crystal & symmetry & method & result \\
\hline
ZrNb2 & I4/mmm & r²SCAN & resistivity–mean free path product along the worst axis 10.3 ×10⁻¹⁶ Ω m² \\
ZrMnGa$_{5}$ & P4/mmm & r²SCAN & resistivity–mean free path product along the worst axis 32.2 ×10⁻¹⁶ Ω m² \\
Mg$_{2}$Ru$_{5}$AlB$_{2}$ & P4/mbm & r²SCAN & resistivity–mean free path product along the worst axis 20.0 ×10⁻¹⁶ Ω m²; charge-current spin polarization P$_{j}$ 13 % \\
HfRhSi$_{2}$ & Cmcm & r²SCAN & resistivity–mean free path product along the worst axis 27.1 ×10⁻¹⁶ Ω m² \\
Zr$_{3}$Ag$_{2}$Zn$_{4}$ & P$\bar{3}$m1 & r²SCAN & resistivity–mean free path product along the worst axis 28.4 ×10⁻¹⁶ Ω m² \\
Pd$_{4}$Cu$_{5}$Ag & P4/mmm & r²SCAN & resistivity–mean free path product along the worst axis 13.7 ×10⁻¹⁶ Ω m² \\
SrCoSi$_{2}$ & Cmcm & r²SCAN & resistivity–mean free path product along the worst axis 26.5 ×10⁻¹⁶ Ω m² \\
Ti$_{3}$Zn$_{2}$In$_{2}$ & Cmmm & r²SCAN & resistivity–mean free path product along the worst axis 56.7 ×10⁻¹⁶ Ω m² \\